DFT results

Si (Fd-3m), interstitial Zr at the 30° Shockley partial, Burgers vector 1/6⟨112⟩, line along ⟨110⟩, glide plane (111), core structure: glide set, with its core atoms paired along the line, one defect per 15.4 Å of line | DFT (r2SCAN) | d_min(Zr–X) in bulk, X = any neighboring atom, charge state +1 2.52 Å | net charge on the zirconium atom from Löwdin population analysis, for the bulk defect with total charge +1 0.15 e | Hirshfeld moment on the Zr atom in the bulk crystal (q = +1) 0.88 μB
aluminum (Fm-3m), Zr solute substituting for Al at the 60° dislocation with Burgers vector 1/2⟨110⟩, Burgers vector 1/2⟨110⟩, line along ⟨110⟩, glide plane (111), one defect per 8.5 Å of line | DFT (PBEsol) | distance between Zr and its closest neighboring atom at the core 2.79 Å | Loewdin partial charge of the zirconium atom at the dislocation core 0.18 e | distance of the lowest-energy site from the dislocation core centre 2.8 Å | Voronoi excess volume of its most favourable core site before segregation 8.2 %